First-principles data

When Mg2Sr2BaAs4 in C2/m, No. 12 is calculated with PET-OMat-S (machine-learned potential), the formation energy per atom is -0.95 eV per atom.
We ran DFT-r2SCAN on Rb2LiMoF6 in Fm-3m (remark: without LO-TO splitting) and found that its ω_max(Γ) is 521 1/cm.